DFT results

DFT-LDA gives Na_Sn in L12 Ni3Sn (substituted fraction x = 1/8) (remark: doubtful: it includes the strain energy of another functional's geometry) an energy of substitution of 3.19 eV. PET-MAD-S 1.6 (machine-learned potential) gives Rh_Nb in A15 Nb3Al (substituted fraction x = 1/24) an energy of substitution of -0.85 eV. GGA-PBEsol predicts that Ti_Y in monoclinic LaYRu2Zn (Cm, No. 8) (substituted fraction x = 1/6) has an energy of substitution of 0.78 eV. r2SCAN+D3(BJ) predicts that I substituting for Te in Y8GeTe3Se3 (R-3m) (1 in 6) (remark: doubtful: it includes the strain energy of another functional's geometry) has an energy of substitution of 1.08 eV. r2SCAN+rVV10 predicts that Sn_As in monoclinic BaZrAs2O8 (C2/m, No. 12) (substituted fraction x = 1/8) (remark: doubtful: it includes the strain energy of another functional's geometry) has an energy of substitution of 2.58 eV. DFT-LDA gives Te_As (site 2 of 3) in tetragonal Ga5Al2PAs6 (I-4m2, No. 119) (substituted fraction x = 1/12) (remark: doubtful: it includes the strain energy of another functional's geometry) an energy of substitution of 1.12 eV. GGA-PBEsol gives F_S (next to 6 Hf) in hexagonal HfZrCS (P-6m2, No. 187) (substituted fraction x = 1/8) an energy of substitution of 0.29 eV. MS-PBEl predicts that W_Al in rhombohedral LaAlO3 (substituted fraction x = 1/8) (remark: doubtful: it includes the strain energy of another functional's geometry) has an energy of substitution of 6.39 eV. optB88-vdW gives Sb substituting for Pt (site 2 of 3) in PtS (P42/m) (1 in 16) (remark: doubtful: it includes the strain energy of another functional's geometry) an energy of substitution of 1.10 eV. HSE predicts that Na_Zn in ilmenite ZnSnO3 (substituted fraction x = 1/8) (remark: doubtful: it includes the strain energy of another functional's geometry) has an energy of substitution of 2.56 eV. r2SCAN+rVV10 gives Hf substituting for Cu in chalcopyrite CuGaSe2 (I-42d) (1 in 8) an energy of substitution of 1.85 eV. GGA-PBEsol predicts that W_As in KDP-type H6AsNO4 (substituted fraction x = 1/4) (remark: doubtful: it relaxed to a cell whose proportions differ from the given one's by over 8%) has an energy of substitution of -1.18 eV.